Computed values

When a neutral Y monovacancy (V_Y) in cubic yttrium hexaboride (YB6) (No. 221) (28-atom simulation cell, B-rich chemical potentials) is calculated with WC (remark: doubtful: it includes the strain energy of another functional's geometry), the formation energy is 1.0 eV. We ran PBEsol+D3(BJ) on neutral P on the As site (P_As) (site 4 of 4) in monoclinic AlAs4Ga4P (No. 8) (30-site supercell, all Δμ = 0 relative to the elemental phases) (remark: doubtful: it includes the strain energy of another functional's geometry) and found that its formation energy is -0.1 eV. We ran DFT (PBE) on a neutral S monovacancy (V_S) (next to 3 Sn) in rhombohedral S8Sn3Zr (No. 166) (24-site supercell, all Δμ = 0 relative to the elemental phases) and found that its formation energy is 0.9 eV. We ran DFT (PBE) on a neutral F monovacancy (V_F) in rhombohedral ordered Rb0.5Na0.5F (No. 166) (28-site supercell, all Δμ = 0 relative to the elemental phases) and found that its formation energy is 6.1 eV. We ran DFT (PBE) on a neutral O monovacancy (V_O) (site 7 of 8) in triclinic silica (SiO2) (No. 1) (24-atom simulation cell, Si-rich chemical potentials) and found that its formation energy is 1.4 eV. When a neutral Se monovacancy (V_Se) (next to 1 Cd and 3 Hg) in trigonal Cd2HgSe4Zn (No. 156) (32-site supercell, all Δμ = 0 relative to the elemental phases) is calculated with PBEsol+D3 (remark: doubtful: it includes the strain energy of another functional's geometry), the formation energy is 2.4 eV. We ran DFT (PBEsol) on a neutral Al vacancy (site 1 of 3) in Al3B5N8 (Cm) (32-atom cell, from the pure elements) and found that its formation energy is 6.8 eV. We ran MACE-MPA-0 (machine-learned potential) on a neutral N interstitial in MoIr (P-6m2) (36-atom cell, Mo-rich) and found that its formation energy is 1.1 eV. When a neutral P monovacancy (V_P) in trigonal As2GaIn2P (No. 156) (24-site supercell, all Δμ = 0 relative to the elemental phases) is calculated with DFT-LDA (remark: doubtful: it includes the strain energy of another functional's geometry), the formation energy is 2.7 eV. We ran r2SCAN meta-GGA on neutral Ta on the Ru site (Ta_Ru) (site 1 of 2) in orthorhombic Ru2ScSi2Ta (No. 31) (24-site supercell, all Δμ = 0 relative to the elemental phases) (remark: doubtful: it includes the strain energy of another functional's geometry) and found that its formation energy is 1.7 eV. We ran PET-OMAD-S (machine-learned potential) on a neutral Ta monovacancy (V_Ta) in rhombohedral C2TaZr (No. 166) (28-site supercell, all Δμ = 0 relative to the elemental phases) and found that its formation energy is 6.9 eV. When a neutral Mo monovacancy (V_Mo) in orthorhombic IrMoO5 (No. 38) ((001) biaxial strain ε = +1.2% (indexed on the ordered crystal's axes), 28 atoms per cell, elemental reference states) is calculated with LAK (remark: doubtful: it includes the strain energy of another functional's geometry), the formation energy is 9.6 eV. We ran DFT (PBEsol) on a neutral C vacancy (site 1 of 2) in 4H-SiC (P63mc) (32-atom cell, Si-rich) and found that its formation energy is 3.5 eV. We ran r2SCAN meta-GGA on a neutral N monovacancy (V_N) (site 6 of 6) in monoclinic N6NbTa5 (No. 6) (24-site supercell, all Δμ = 0 relative to the elemental phases) and found that its formation energy is 3.6 eV. We ran PW91 on neutral interstitial Li (Li_i) in rock-salt sodium fluoride (32-atom simulation cell, F-rich chemical potentials) and found that its formation energy is 2.0 eV. We ran DFT (PBE) on a neutral B monovacancy (V_B) (3-fold site) in trigonal B2NP (No. 156) (36-site supercell, all Δμ = 0 relative to the elemental phases) and found that its formation energy is 0.0 eV. When a neutral O interstitial in Hf2CO (R-3m) (28-atom cell, from the pure elements) is calculated with DFT (PBE) (remark: doubtful: it includes the strain energy of another functional's geometry), the formation energy is -3.7 eV. When a neutral O monovacancy (v_O) (2-fold site) in tetragonal O3PbV (30-site supercell, all Δμ = 0 relative to the elemental phases) is calculated with r2SCAN meta-GGA (remark: doubtful: it includes the strain energy of another functional's geometry), the formation energy is 5.0 eV. When a neutral In vacancy in Y2ScInN4 (C2/m) (32-atom cell, from the pure elements) is calculated with DFT (PBEsol), the formation energy is 5.2 eV. When a neutral Ge monovacancy (V_Ge) (site 3 of 11) in trigonal Ge11Pb (No. 156) (48-atom simulation cell, Ge-rich chemical potentials) is calculated with PET-OMat-S (machine-learned potential), the formation energy is 0.1 eV. When the neutral vacancy (V_Pt) in fcc platinum (27-site supercell, all Δμ = 0 relative to the elemental phases) is calculated with DFT (PBEsol), the formation energy is 0.9 eV. When Pt (Fm-3m) is measured, the vacancy formation energy is 1.51 eV (monovacancy formation enthalpy). We ran DFT (PBEsol) on neutral Al on the La site (Al_La) in rhombohedral Al2LaO6Y (No. 155) (40-site supercell, all Δμ = 0 relative to the elemental phases) and found that its formation energy is 4.6 eV. When neutral Ta on the Nb site (Ta_Nb) (next to 2 As and 4 P) in orthorhombic AsNb3P3Ta (No. 25) (32-site supercell, all Δμ = 0 relative to the elemental phases) is calculated with DFT (PBE), the formation energy is 0.2 eV. When the neutral Pa self-interstitial (Pa_i) in cubic Pa3Sb4 (No. 220) (28-atom simulation cell, Sb-rich chemical potentials) is calculated with DFT (PBEsol), the formation energy is 4.8 eV.